Calculated properties

r²SCAN run on amorphous InGaZnO4 cooled from the melt at 270 K/ps, O atom (bonded to 1 Ga and 3 Zn; 3.25 Å from the defect) at an O vacancy (charge 0; the missing O was bonded to 1 In, 1 Ga and 2 Zn; nearest metals In at 1.6 Å, Zn at 1.8 Å, Ga at 2.3 Å, Zn at 2.8 Å and Ga at 3.4 Å) (remark: such values missed their lab check; a learned potential made the glass) finished: nuclear quadrupole coupling constant C_Q of ¹⁷O = -3.46 MHz, quadrupolar asymmetry = 0.45